Formula & Symmetry & System & Functional & Remark & Result \\
\hline
the reaction CHCO* → CH* + CO* on Ni(111) & - & - & harmonic transition-state theory on rev-vdW-DF2 & this method missed its lab check on barriers & log10 of the forward rate constant in s⁻¹ (200 °C) 10.2; log10 of the forward rate constant in s⁻¹ (300 °C) 10.8; log10 of the forward rate constant in s⁻¹ (400 °C) 11.2; log10 of the backward rate constant in s⁻¹ (300 °C, per site at unit coverages) 3.1 \\
pristine am-Al$_2$O$_3$ surface & - & Cl atom (in Cl3Hf; bonded to Hf; Cl-Hf 2.30 Å) of reacted HfCl4 (split into Cl3Hf (on Al and O) and Cl (on Al)), coverage 0.90 per nm² & r2SCAN ΔSCF on r2SCAN+rVV10 geometries & not checked against measurements; one small patch, and a learned potential made the glass; other products may be lower & core-level Cl 2p3/2 binding-energy shift (relative to Cl bonded to Hf in gaseous HfCl4) -0.68 eV; initial-state part of the Cl 2p3/2 shift (relative to Cl bonded to Hf in gaseous HfCl4) 0.07 eV; final-state (screening) part of the Cl 2p3/2 shift (relative to Cl bonded to Hf in gaseous HfCl4) -0.75 eV \\
sublimation reaction 2 ZnCl$_2$(s) → Zn$_2$Cl$_4$(g) & - & framework structure, space group I-42d, 2 formula units per primitive cell & rev-vdW-DF2 & this method missed its lab check on differences between like compounds & change in zero-point energy on sublimation -3.6 kJ/mol \\
F in place of one Si atom in the top plane of the Si-terminated C49-TiSi2(021) surface & - & axes a < c < b, F relaxes off the site & r2SCAN+rVV10 on rescaled rev-vdW-DF2 geometries & the same calculation in rev-vdW-DF2 missed its lab check on pure metals; the real surface would probably be partly covered by its own adatoms & substitution energy (F taken from gaseous HF minus ½ H2, Si returned to solid Si) -1.49 eV; segregation energy (from the like site 5.4 Å deep, negative if this site is favored) -3.11 eV \\
bare Cu(111) & - & reaction [C5H7O2]* + HfI4 → I* + [C5H7O2]HfI3* at a full inhibitor layer of acetylacetone (enol) (bound by Hacac → C5H7O2* + ½ H2; 2.7 per nm²), 1.48 nm² cell & optB88-vdW//r2SCAN+rVV10 & not checked against measurements; from a constrained structure, not a true saddle; the top may be a constrained point on the way into the layer & transition-state energy (relative to the separated reactants) -0.35 eV \\
HfSi2 & Cmcm & cleavage on the (010) plane, C49 structure, axes c < a < b, cut between atomic planes 1.55 Å apart, with Si outermost on both sides & r2SCAN+rVV10 on r2SCAN geometries & not checked against measurements & relaxed work of separation (both faces together, in the 1×1 cell) 4.16 J/m²; rigid work of separation (both faces together, unrelaxed) 4.28 J/m²; peak traction (in rigid separation, estimated at r2SCAN's peak opening) 29.7 GPa \\
amorphous InGaZnO_x (In/Ga/Zn molar ratio 1/3/2) & - & O atom (bonded to 2 Ga and 1 Zn; 3.31 Å from the defect) at an O vacancy holding one H (charge -1; as H on metal; the missing O was bonded to 1 In, 1 Ga and 1 Zn; nearest metals Zn at 1.5 Å, Ga at 1.6 Å, In at 2.4 Å, Ga at 3.1 Å and Zn at 3.3 Å) & LAK on r2SCAN geometries & such values missed their lab check; a learned potential made the glass; the structure isn't a minimum in HSE06; metals trap two of the electrons, and in HSE06 such forms are almost never as stable as charge +1 & quadrupole coupling C_Q of ¹⁷O 4.88 MHz \\
gaseous Ir(C5Me5)(C2H4)2 & - & name: bis(ethylene)(pentamethylcyclopentadienyl)iridium & ωB97M-V//ωB97X-D3(BJ) & not checked against measurements & vertical ionization energy 6.98 eV; adiabatic ionization energy 6.46 eV \\